DFT results

When a tetragonal PbTiO3(001) film (space group P4mm) between two short-circuited SrO-terminated SrRuO3(001) electrodes (17 cation planes thick, ending in TiO2, cubic perovskite SrRuO3 strained to fit the film, abrupt single-domain model, with Hf in place of all the outermost cations at its top interface, polarized away from the top interface) is calculated with TASK on r²SCAN+rVV10 geometries (remark: not checked against measurements; sensitive to spin; carriers spilled into the film in r2SCAN+rVV10, so barriers and fields reflect a pinned band edge, not the interface; sensitive to spin in the reference capacitor; carriers spilled into the film in r2SCAN+rVV10, so barriers and fields reflect a pinned band edge, not the interface in the reference capacitor), the shift of the top interface's electron barrier from the stoichiometric interface's is -0.47 eV. We ran PBEsol on r²SCAN+rVV10 geometries on an orthorhombic (Pca2_1) Hf0.5Zr0.5O2(001) ferroelectric capacitor with Mo(110) electrodes at zero bias (8 cation planes thick, ordered alloy, bcc Mo strained to fit the film, abrupt single-domain model, polarization counted from cubic fluorite, with 1/2 O removed for each outermost cation at its top interface, polarized toward the top interface) (remark: not checked against measurements) and found that its shift of the top interface's electron barrier from the stoichiometric interface's is -0.37 eV. When a wurtzite Al0.67Sc0.33N(0001) thin-film capacitor with its top and bottom Pt(111) electrodes shorted together (8 cation planes thick, ordered alloy with zigzag chains of the rarer cation, fcc Pt strained to fit the film, abrupt single-domain model, with 1/3 N removed for each outermost cation at its top interface, polarized toward the top interface) is calculated with TASK on r²SCAN+rVV10 geometries (remark: not checked against measurements), the shift of the top interface's electron barrier from the stoichiometric interface's is -2.12 eV. When an orthorhombic (Pca2_1) Hf0.5Zr0.5O2(001) ferroelectric capacitor with W(110) electrodes at zero bias (8 cation planes thick, ordered alloy, bcc W strained to fit the film, abrupt single-domain model, polarization counted from cubic fluorite, with 1/2 H added for each outermost cation at its top interface, polarized toward the top interface) is calculated with PBEsol on r²SCAN+rVV10 geometries (remark: not checked against measurements), the shift of the top interface's electron barrier from the stoichiometric interface's is -0.11 eV. When an orthorhombic (Pca2_1) Hf0.5Zr0.5O2(111) ferroelectric capacitor with Ru(0001) electrodes at zero bias (6 cation planes thick, ordered alloy, hcp Ru strained to fit the film, abrupt single-domain model, polarization counted from cubic fluorite, with Al in place of all the outermost cations and 1/2 O removed for each outermost cation at its top interface, polarized away from the top interface) is calculated with TASK on r²SCAN+rVV10 geometries (remark: not checked against measurements), the shift of the top interface's electron barrier from the stoichiometric interface's is 0.14 eV. When a wurtzite Al0.67Sc0.33N(0001) thin-film capacitor with its top and bottom Al(111) electrodes shorted together (8 cation planes thick, ordered alloy with zigzag chains of the rarer cation, fcc Al strained to fit the film, abrupt single-domain model, with 1/3 N removed for each outermost cation at its top interface, polarized toward the top interface) is calculated with r²SCAN+rVV10 (remark: not checked against measurements; an electrode reconstructed; an electrode reconstructed in the reference capacitor), the shift of the top interface's electron barrier from the stoichiometric interface's is -0.60 eV. We ran TASK on r²SCAN+rVV10 geometries on a tetragonal BaTiO3(001) film (space group P4mm) between two short-circuited RuO2-terminated SrRuO3(001) electrodes (17 cation planes thick, ending in BaO, cubic perovskite SrRuO3 strained to fit the film, abrupt single-domain model, with Sr in place of all the outermost cations at its top interface, polarized toward the top interface) (remark: not checked against measurements; sensitive to spin; sensitive to spin in the reference capacitor) and found that its shift of the top interface's electron barrier from the stoichiometric interface's is 0.02 eV. When a polar Pca2_1 Hf0.5Zr0.5O2(001) slab between the Ti faces of two TiN(111) electrodes shorted together (8 cation planes thick, ordered alloy, rock-salt TiN strained to fit the film, abrupt single-domain model, polarization counted from cubic fluorite, with 1/2 O removed for each outermost cation at its top interface, polarized toward the top interface) is calculated with RPBE on r²SCAN+rVV10 geometries (remark: not checked against measurements; the film became distorted at an interface; the reference film became distorted at an interface), the shift of the top interface's electron barrier from the stoichiometric interface's is 0.10 eV. We ran RPBE on r²SCAN+rVV10 geometries on a wurtzite Al0.67Sc0.33N(0001) thin-film capacitor with its top and bottom Mo(110) electrodes shorted together (8 cation planes thick, ordered alloy with zigzag chains of the rarer cation, bcc Mo strained to fit the film, abrupt single-domain model, with 1 N added for each outermost cation at its top interface, polarized away from the top interface) (remark: not checked against measurements; an electrode reconstructed) and found that its shift of the top interface's electron barrier from the stoichiometric interface's is 1.00 eV. We ran TASK on r²SCAN+rVV10 geometries on a short-circuited Pt(001)/PbTiO3(001)/Pt(001) capacitor with a tetragonal P4mm film (17 cation planes thick, ending in TiO2, fcc Pt strained to fit the film, abrupt single-domain model, with Nb in place of all the outermost cations at its top interface, polarized away from the top interface) (remark: not checked against measurements) and found that its shift of the top interface's electron barrier from the stoichiometric interface's is -0.50 eV. We ran PBEsol on r²SCAN+rVV10 geometries on a shorted capacitor of wurtzite Al0.67Sc0.33N (0001) between Ti-ended TiN(111) electrodes (8 cation planes thick, ordered alloy with zigzag chains of the rarer cation, rock-salt TiN strained to fit the film, single domain, with 1/3 N added for each outermost cation at its top interface, polarized toward the top interface) (remark: not checked against measurements; the electrode is strained by up to 5.6%) and found that its shift of the top interface's electron barrier from the stoichiometric interface's is -0.16 eV.